metathesis reaction PtF₆ + In(CH₃)₃ → Pt(CH₃)F₅ + In(CH₃)₂F in the gas phase
functional: PBE0-D3(BJ)//ωB97X-D3(BJ)
remark: not checked against measurements; a species has a lower, rearranged form; strong spin-orbit coupling is left out; a species is a high-lying triplet, not what would really form
ΔH_rxn at 298 K: -214.6 kJ/mol

initially bare Mo(100), after adsorbing 15.2 Br per nm², reaction HBr(g) → Br(surface) + 1/2 H2(g), 0.79 nm² cell
functional: RPBE//r2SCAN+rVV10
remark: r2SCAN+rVV10 missed its lab check; a rebuilt layer, which a real surface needn't reach; its electronic state is in doubt; r2SCAN+rVV10's magnetism here may be an artefact
average reaction energy from zero to this coverage: -0.82 eV

wurtzite ZnO with Cd on 8.33% of the cation sites, (0001) film at +2% biaxial strain, one quasi-random Zn44Cd4O48 cell
functional: GGA-PBEsol
remark: not checked against measurements; the gap is narrow, which makes responses unsure
kt2 (electromechanical coupling): 12.4 %

adsorbed atomic O on (211)-oriented rhodium precovered with 1.7 × 10¹⁴ EtCp ligands/cm², 1.78 nm² cell
functional: optB88-vdW//rev-vdW-DF2
remark: the same calculation in rev-vdW-DF2 missed its lab check on clean surfaces; the clean surface's cell may differ in width
shift in adsorption energy vs. the clean surface (positive if weaker): -0.19 eV

rutile (titanium dioxide), substitutional Os impurity at the Ti site (OsTi), net spin 2 μB at charge +2 and 3 μB at charge +1
functional: HISS
remark: the carrier changes its orbital on the way; depends on the cell's size; such barriers missed their lab check, and real ones can be far lower
height of the crossing point above the initial-state minimum in the configuration coordinate diagram, electron capture at q = +2: 0.71 eV
non-radiative electron-capture barrier by Marcus theory, starting from charge state +2: 0.81 eV

monoclinic zirconia, substitutional C impurity at the O site neighboring a substitutional Ti impurity at the Zr site (CO–TiZr), charge -1, spin 1/2, on the O site with 4 Zr at a mean 2.21 Å, about C1 symmetry, nucleus: Zr with 6 O at 2.04 to 2.30 Å and 1 C at 2.35 Å, 2.35 Å from the atom with the most spin
functional: DD-PBE0 on HSE06 geometries
remark: not checked against measurements; this charge is never the stable one
C_Q(⁹¹Zr): -22.5 MHz

Ge(100)(2×1) with two H atoms per dimer (one on each Ge), etch step (*Ge)GeH3 + *Ge-H → *Ge + *Ge + GeH4(g) (GeH4 leaving, with a neighbour's H; once the site has reacted with 2 H2), 1.28 nm² cell
functional: r2SCAN+rVV10
μ_⊥(TS) − μ_⊥(initial surface) per cell, positive toward the vacuum: 0.16 e Å
Hirshfeld (stockholder) charge of the reacting hydrogen atom in the activated complex: -0.08 e

gallium replacing one cobalt atom in the outermost layer of the (110) surface of CoSi₂ terminated by cobalt and silicon
functional: rev-vdW-DF2
height of the gallium atom over the uppermost atoms of the pristine surface: 0.55 angstrom
Δr(Ga) relative to the lattice site: 0.55 angstrom
Ga–Si nearest-neighbour distance: 2.60 angstrom
net charge on gallium (Bader partitioning): 0.05 e
greatest distance moved by a host atom: 0.29 angstrom

theta-Al2O3 (C2/m), Hf on Al's site next to a vacancy of Al, charge 0, spin 1, on the Al site with 4 O at a mean 1.77 Å and the Al site with 4 O at a mean 1.77 Å, about Cs symmetry, nucleus: O with 2 Al at 1.79 to 1.89 Å, with the most spin, mean of 2 alike
functional: r2SCAN on HSE06 geometries
remark: the ground state is unsure
nuclear quadrupole coupling constant of ¹⁷O: -13.1 MHz
spin density integrated over the atom's Voronoi cell: 0.777 electrons

interstitial hydrogen in amorphous indium titanium oxide (In:Ti = 5:1), charge +1, as a hydroxyl whose O is bonded to In at 2.09 Å, In at 2.15 Å, with the next O 1.9 Å from H
functional: r²SCAN
remark: a learned potential made the glass; this method's wavenumbers just missed their lab check
O-H stretching vibration wavenumber without anharmonic correction: 3560 cm^-1
O-H bond length: 0.975 angstrom
Bader net charge on hydrogen: 0.62 e

a-Ta₂O₅ functionalized with OH at 4.7 groups/nm², C atom (in C8H24N4Ta; bonded to 3 H and N; one of 8 alike) of the adsorbed product of the step O-H* + Ta(NMe2)5 → O-Ta(NMe2)4* + HNMe2, coverage 0.79 per nm²
functional: r2SCAN ΔSCF on r2SCAN+rVV10 geometries
remark: not checked against measurements; one small patch, and a learned potential made the glass; the surface is metastable, as it has a lower form; the product may have lower forms
C 1s BE shift, ref. C bonded to 3 H and N in gaseous Ta(NMe2)5: -0.94 eV
initial-state part of the C 1s shift (relative to C bonded to 3 H and N in gaseous Ta(NMe2)5): 0.16 eV
final-state (screening) part of the C 1s shift (relative to C bonded to 3 H and N in gaseous Ta(NMe2)5): -1.10 eV

Pt(111) (clean surface), ordered monolayer of the thiol C11H24OS (R-SH → RS* + ½ H2, R = 11-hydroxyundecyl), 3.75 molecules per nm², 1 per cell
functional: rev-vdW-DF2
remark: this kind of calculation missed its lab check; such tilts were far too large
angle between the chain axis and the surface normal: 48 °

alpha-quartz GeO2 (P3121), Si on Ge's site next to Y on Ge's site, charge -1, C1 symmetry, local vibrational mode: the 3rd highest of 7, in a phonon gap
functional: RPBE at r2SCAN's lattice
remark: its lab check passed, but had no case like this; the structure may be metastable in r2SCAN
ν_harm: 640 cm^-1

Si–N bond cleavage by aqueous OH⁻ in the silicon nitride cluster model SiF₃-NHSi(NH₂)₃, 3 further explicit waters, etchant at 1 mol/L, associative path
functional: PBE0-D3(BJ)/SMD//B3LYP-D4
remark: this method missed its lab check
Gibbs free energy of association of the separated reactants into the reactant complex at 25 °C: 13.4 kJ/mol
G_rel of the Si–O bond-forming, H-transfer transition state TS1 (25 °C, zero at separated reactants): 35.9 kJ/mol
relative free energy ΔG of the adduct IM1 at 25 °C (separated reactants taken as zero): -63.9 kJ/mol
free energy of the hydrogen-transfer transition state TS2 with respect to the isolated reactants at 25 °C: -10.8 kJ/mol
relative Gibbs energy of the adduct INT2 (25 °C, separated reactants as zero): -16.6 kJ/mol
G_rel of the 3rd intermediate (adduct, T = 25 °C, zero at isolated reactants): -29.2 kJ/mol

amorphous 2:1:3 indium-gallium-zinc oxide, O atom (bonded to 3 In and 1 Ga; to 2 In and 1 Ga without the defect; 3.64 Å from the defect) at an O vacancy with one H 3.6 Å away (charge -1; as H on metal; the missing O was bonded to 1 In, 2 Ga and 1 Zn; the metals nearest to the vacant site are Ga at 1.3 Å, In at 1.7 Å, Zn at 2.7 Å, Ga at 3.1 Å and Zn at 3.3 Å)
functional: LAK on r2SCAN geometries
remark: such values missed their lab check; a learned potential made the glass; metals trap two of the electrons, and in HSE06 such forms are almost never as stable as charge +1
¹⁷O C_Q: -2.34 MHz

the reaction cyclo[CH2CH2CH2CH2CH2]* → cyclo[CH2CH2CH2CH2CH]* + H* on Al/Ru-terminated RuAl(110)
functional: harmonic transition-state theory on rev-vdW-DF2
remark: this method missed its lab check on barriers
log10 of the forward rate coefficient in s⁻¹ at 200 °C: 6.6
log10 of the forward rate coefficient in s⁻¹ at 300 °C: 7.6
log10 of the forward rate coefficient in s⁻¹ at 400 °C: 8.4
common logarithm of the rate constant of the back reaction in s⁻¹ per site, at 300 °C and unit coverages: 5.6
base-10 logarithm of the reactive sticking coefficient at 300 °C: -2.5

alpha-cristobalite SiO₂ (101) surface carrying 4.9 × 10¹⁴ single silanols/cm², band of the Si-O stretch of OH bonded to Hf and Si (one mode per cell) at the reacting site before the step Hf-O-H* + SiMe3(NMe2) → Hf-O-SiMe3* + HNMe2 (earlier: HfCl4 binds at O-H and loses Cl as HCl, then H2O replaces the grafted group's Cl with OH, releasing HCl (three times)), 1.6 nm² cell
functional: rev-vdW-DF2
remark: not checked against measurements
absolute IR intensity A per cell (E-field perpendicular to the surface): 25 km/mol

SnO₂ with an amorphous structure, one N2 molecule, at one cell's bottleneck, in a ring of 5 Sn and 5 O atoms, centred 1.75 Å from the nearest atom of the undisturbed glass, closest contact N to O 2.25 Å, at the transition state
functional: r2SCAN+rVV10
remark: a learned potential made the glass; bonds of the glass change; for the intact gas, which may also react with the glass
harmonic wavenumber ν̃ of the highest-frequency guest mode in a rigid glass matrix: 2370 cm^-1
2nd highest harmonic frequency from the guest-only partial Hessian: 440 cm^-1
harmonic vibrational frequency of the guest's 3rd highest mode with the glass atoms frozen: 350 cm^-1
ω_harm of the guest (4th highest mode, fixed host): 240 cm^-1
ω_harm of the guest (5th highest mode, fixed host): 190 cm^-1

Pbcn Hf₀.₅Zr₀.₅O₂ (100) slab in vacuum (6 cation layers), indexed on a 4.9 × 5.7 × 5.2 Å cell, Hf and Zr in alternate planes, with 1 × (O replaced by 2 F) on each face per 30 Å² cell
functional: r2SCAN+rVV10
remark: not checked against measurements; the k-mesh can miss a band edge
EA (bulk band edge, mean of both faces): 3.50 eV

Co (cobalt) (#194), suspended (101̄0)-oriented film, 2.98 nm in thickness,, 28 atomic layers, both faces Co-terminated and cut 0.71 Å above the next layer, 300 K, current along [1-210]
functional: r2SCAN on rescaled PBEsol geometries
remark: not checked against measurements; a lower magnetic state may have been missed
ballistic conductance divided by width (G_b/W): 41.6 G₀/nm
ballistic conductance per unit cross-sectional area: 1.07 ×10¹⁵ S/m²
ballistic conductance per unit area relative to bulk: 1.01
conductivity relative to bulk at the same constant relaxation time: 1.01
ratio of majority-spin to total ballistic conductance: 52 %

gaseous AcOtBu, name: tert-butyl acetate
functional: G0W0@ωB97X-D3(BJ)//ωB97X-D3(BJ)
remark: not checked against measurements
binding energy of occupied level 17 counted down from the HOMO, degenerate levels counted once: 20.4 eV
binding energy of occupied level 18 counted down from the HOMO, degenerate levels counted once: 22.7 eV
binding energy of occupied level 19 counted down from the HOMO, degenerate levels counted once: 24.0 eV
binding energy of occupied level 20 counted down from the HOMO, degenerate levels counted once: 25.9 eV
binding energy of occupied level 21 counted down from the HOMO, degenerate levels counted once: 31.0 eV
binding energy of occupied level 22 counted down from the HOMO, degenerate levels counted once: 33.5 eV

non-crystalline In-Ga oxide of metal composition In:Ga = 2:1, In atom (bonded to 5 O; 3.88 Å from the defect) at an O vacancy holding one H (charge +1; as H on metal; the missing O was bonded to 1 In and 2 Ga; nearest metals Ga at 1.9 Å, Ga at 2.5 Å, In at 2.6 Å, In at 2.9 Å and Ga at 3.6 Å)
functional: r²SCAN
remark: such values missed their lab check, which had only other elements; a learned potential made the glass
C_Q (e²qQ/h) of ¹¹⁵In: 146 MHz
η_Q: 0.88

bare GaN(10-10), C atom (bonded to H and 2 C; one of 4 alike) of intact adsorbed MgCp2, coverage 1.01 per nm²
functional: HSE06 ΔSCF on r2SCAN+rVV10 geometries
remark: not checked against measurements; partly dissociated, with a bond stretched by over 18%
C 1s binding energy minus that of C bonded to H, 2 C and Mg in gaseous MgCp2: -0.56 eV

adsorbate-free Cu (111) facet, W atom (bonded to 4 N) of intact adsorbed W(NtBu)2(NMe2)2, coverage 0.67 per nm²
functional: PBEsol ΔSCF on r2SCAN+rVV10 geometries
remark: its lab check passed, but had no case like this; its calibration, in a metal, may not carry over; less sure for a transition metal in a compound
BE(W 4f7/2) relative to the Fermi edge with single-line experimental calibration: 32.95 eV